DFT results

At the transition-state theory on r2SCAN+rVV10 level, the reaction [C7H5O2]* + MoCl5 → Cl* + [C7H5O2]MoCl4 at a full inhibitor layer of benzoic acid (bound by PhCOOH + OH* → C7H5O2* + H2O; 3.4 per nm²) on a-SiO2 slab with 4.1 surface OH per nm² (1.45 nm² periodic slab, gas held at 10 Pa) (remark: not checked against measurements; one patch of a glass that a learned potential made; the slab has a lower form; with estimated vibrations) shows an Arrhenius Ea of the reaction from the adsorbed state at 400 °C of 2.15 eV, a log10(A / s⁻¹) for the reaction from the adsorbed state at 400 °C of 12.2, a base-10 logarithm of the unimolecular rate constant from the adsorbed state in s⁻¹ at 400 °C of -3.9, a log10(k_rev/s⁻¹) at 400 °C of -5.9, an Arrhenius activation energy of the gaseous product's desorption step, 400 °C of 0.90 eV and a log10 of the pre-exponential factor for product desorption in s⁻¹ at 400 °C of 18.6.
At the transition-state theory on optB88-vdW//r2SCAN+rVV10 level, the reaction C8H11O2Si* + H2 → C8H12O2Si + H* at a full inhibitor layer of trimethoxy(phenyl)silane (bound by SiPh(OMe)3 → SiC8H11O2* + CH3O*; 1.1 per nm²) on bare TiN(100) (1.78 nm² cell, gas at 10 Pa) (remark: r2SCAN+rVV10 missed its lab check on layers' densities and losses; its electronic state is in doubt; other bonds change too) shows a common logarithm of the net per-site reaction rate in s⁻¹ at 150 °C, competition from other reactions ignored of -24.0, a common logarithm of the net per-site reaction rate in s⁻¹ at 250 °C, competition from other reactions ignored of -19.1, a common logarithm of the net per-site reaction rate in s⁻¹ at 350 °C, competition from other reactions ignored of -15.8 and a common logarithm of the net per-site reaction rate in s⁻¹ at 450 °C, competition from other reactions ignored of -13.4.
At the r2SCAN+rVV10 level, the reaction [C6H12BO2]* + HfCl4 → Cl* + [C6H12BO2]HfCl3* at a full inhibitor layer of pinacolborane (bound by HBpin → BC6H12O2* + ½ H2; 2.7 per nm²) on bare Cu(111) slab (slab cell with a surface area of 1.48 nm²) (remark: not checked against measurements; the top may be a constrained point on the way into the layer) shows a transition-state energy referenced to the reactants at infinite separation of 1.17 eV.
According to transition-state theory on r2SCAN+rVV10, tetrakis(dimethylamido)hafnium adsorbed on a full inhibitor layer of benzoic acid (bound by PhCOOH → C7H5O2* + ½ H2; 2.0 per nm²), less one molecule per cell, on bare W(110) (1.48 nm² cell) (remark: not checked against measurements; with estimated vibrations) has an activation energy for molecular desorption from the Arrhenius equation at 250 °C of 2.37 eV, a log10(ν_des / s⁻¹) for desorption of the intact molecule at 250 °C of 23.7, a decadic logarithm of the molecular desorption rate constant in s⁻¹ at 150 °C of -4.6, a decadic logarithm of the molecular desorption rate constant in s⁻¹ at 250 °C of 0.8 and a decadic logarithm of the molecular desorption rate constant in s⁻¹ at 350 °C of 4.5.
According to transition-state theory on ωB97M-V//r2SCAN+rVV10, the reaction Ge2H6 → Ge2H5* + H* (with the H going to the surface's O) on a-HfO2 slab with 6.7 surface OH per nm² (1.19 nm² periodic slab, gas held at 10 Pa) (remark: r2SCAN+rVV10 missed its lab check on sticking probabilities; one patch of a glass that a learned potential made; other bonds change too; with estimated vibrations) has a base-10 logarithm of the unimolecular rate constant from the adsorbed state in s⁻¹ at 250 °C of 3.4.
At the transition-state theory on r2SCAN+rVV10 level, the reaction C8H17S* → C8H16 + SH* at a full inhibitor layer of 1-octanethiol (bound by OctSH → C8H17S* + ½ H2; 5.9 per nm²) on bare Mo(110) slab (slab cell with a surface area of 1.54 nm²) (remark: this method missed its lab check on layers' densities and losses; with estimated vibrations) shows an Arrhenius activation energy of the gaseous product's desorption step, 250 °C of 0.76 eV, a log10 of the pre-exponential factor for product desorption in s⁻¹ at 250 °C of 18.3 and a common logarithm of k_des in s⁻¹ for the volatile product at 250 °C of 11.0.
At the transition-state theory on HSE06-D3(BJ)//r2SCAN+rVV10 level, the reaction O-H* + Hf(NMe2)4 → O-Hf(NMe2)3* + HNMe2 (Hf(NMe2)4 = tetrakis(dimethylamido)hafnium) at a full inhibitor layer of bis(dimethylamino)dimethylsilane (bound by SiMe2(NMe2)2 + H* → SiC4H12N* + C2H7N; 2.0 per nm²), less one molecule per cell, on model native oxide of Mo: a-MoO3, 4.1 OH nm⁻² (1.46 nm² periodic slab, gas held at 10 Pa) (remark: not checked against measurements; its electronic state is in doubt; one patch of a glass that a learned potential made; with estimated vibrations) shows an Arrhenius activation energy of the gaseous product's desorption step, 250 °C of 0.99 eV and a common logarithm of k_des in s⁻¹ for the volatile product at 250 °C of 9.2.
At the transition-state theory on rev-vdW-DF2//r2SCAN+rVV10 level, the reaction Ru(EtCp)2 → C14H17Ru* + H* (by C-H scission, on the surface's metal atoms; Ru(EtCp)2 = bis(ethylcyclopentadienyl)ruthenium) at a full inhibitor layer of butanethiol (bound by BuSH → C4H9S* + ½ H2; 5.7 per nm²), less one molecule per cell, on 0.25 ML O(hcp)/Ru(0001) in the (2×2) phase (1.76 nm² periodic slab, gas held at 10 Pa) (remark: not checked against measurements; an unconfirmed saddle; assumes that the H is carried off; the reference layer relaxed to a lower form; with estimated vibrations) shows a common logarithm of the net per-site reaction rate in s⁻¹ at 150 °C, competition from other reactions ignored of -15.7, a common logarithm of the net per-site reaction rate in s⁻¹ at 250 °C, competition from other reactions ignored of -12.8 and a common logarithm of the net per-site reaction rate in s⁻¹ at 350 °C, competition from other reactions ignored of -10.8.
At the optB88-vdW//r2SCAN+rVV10 level, the reaction N-H* + MoO2Cl2 → N-MoO2Cl* + HCl on θ-TaN(0001) with a complete NH layer occupying the sites of the next N layer (slab cell with a surface area of 0.89 nm²) (remark: r2SCAN+rVV10 missed its lab check on barriers; its electronic state is in doubt) shows a transition-state energy referenced to the reactants at infinite separation of 0.16 eV.
According to transition-state theory on optB88-vdW//r2SCAN+rVV10, MoCl5 adsorbed on a full inhibitor layer of benzoic acid (bound by PhCOOH + OH* → C7H5O2* + H2O; 4.5 per nm²), less one molecule per cell, on a-Al2O3 slab with 7.2 surface OH per nm² (slab cell with a surface area of 1.11 nm²) (remark: not checked against measurements; one patch of a glass that a learned potential made; the slab has a lower form; with estimated vibrations) has an activation energy for molecular desorption from the Arrhenius equation at 400 °C of 0.82 eV, a decadic logarithm of the molecular desorption rate constant in s⁻¹ at 250 °C of 8.6, a decadic logarithm of the molecular desorption rate constant in s⁻¹ at 400 °C of 10.4 and a decadic logarithm of the molecular desorption rate constant in s⁻¹ at 550 °C of 11.5.
At the transition-state theory on r2SCAN+rVV10 level, HfCl4 adsorbed on a full inhibitor layer of (dimethylamino)trimethylsilane (bound by SiMe3(NMe2) → SiC5H14N* + ½ H2; 2.0 per nm²), less one molecule per cell, on bare tetragonal W2N(001), of the β-Mo2N type (1.46 nm² cell, gas at 10 Pa) (remark: not checked against measurements; its electronic state is in doubt; the slab has a lower form; with estimated vibrations) shows a log10(θ) at adsorption-desorption equilibrium for the intact molecule, 250 °C, reactions ignored of 0.0.
According to rev-vdW-DF2//r2SCAN+rVV10, the reaction O-H* + Mo(cht)(CO)3 → O-Mo(CO)3(cht·H)* (Mo(cht)(CO)3 = tricarbonyl(cycloheptatriene)molybdenum) on a-WO3 surface (4.1 OH nm⁻²) representing the native oxide of tungsten (slab cell with a surface area of 1.46 nm²) (remark: r2SCAN+rVV10 missed its lab check on barriers; a lower path may exist; one patch of a glass that a learned potential made) has an activation energy from the adsorbed state of 0.96 eV and a transition-state energy referenced to the reactants at infinite separation of 0.16 eV.